Calculated properties

## cubic SrRa2TeO6 [Fm-3m]
DFT (r2SCAN) results
density: 7.71 g/cm³
energy above competing phases: -84 meV/atom
cohesive energy: 4.92 eV/atom

## monoclinic YCaLiF6 [C2/c]
DFT (r2SCAN) results
density: 3.67 g/cm³
energy above competing phases: 45 meV/atom
cohesive energy: 5.53 eV/atom

## orthorhombic VMnOF3 [Amm2]
r²SCAN+rVV10 results
density: 4.19 g/cm³
cohesive energy: 5.21 eV/atom

## orthorhombic CeBa3Te7 [Imm2]
r²SCAN+rVV10 results
density: 5.77 g/cm³
energy above competing phases: 60 meV/atom
cohesive energy: 4.12 eV/atom

## tetragonal OsCr2O6 [P4_2/mnm]
r²SCAN+U results
density: 7.12 g/cm³
states at Fermi level: 0.361 per eV per atom

## rhombohedral FeCl3 (iron(III) chloride) [R-3c]
r²SCAN+U+rVV10 results
density: 3.19 g/cm³
energy above competing phases: 67 meV/atom
lab value: FeCl3 (molysite, R-3): density 2.904 g/cm³

## BaGe [Cmcm]
DFT (r2SCAN) results
density: 5.27 g/cm³
energy above competing phases: -30 meV/atom
cohesive energy: 3.67 eV/atom
states at Fermi level: 0.23 per eV per atom

## CeBeSi [P63/mmc]
DFT (PBE) results
density: 5.32 g/cm³
energy above competing phases: -72 meV/atom
cohesive energy: 4.76 eV/atom
states at Fermi level: 1.32 per eV per atom

## Na6VBr8 [Fm-3m]
r²SCAN+U+rVV10 results
density: 3.44 g/cm³
energy above competing phases: 8 meV/atom

## orthorhombic Pd2AgBr5 [Fdd2], non-spin-polarized
r²SCAN+rVV10 results
density: 5.88 g/cm³
cohesive energy: 2.78 eV/atom

## orthorhombic MgCa5B2N6 [Pmm2]
DFT (r2SCAN) results
density: 2.77 g/cm³
energy above competing phases: 67 meV/atom
cohesive energy: 4.98 eV/atom

## orthorhombic NiFeW2B2 [Pmn2_1], non-spin-polarized
DFT (r2SCAN) results
density: 13.70 g/cm³
cohesive energy: 6.58 eV/atom
states at Fermi level: 0.336 per eV per atom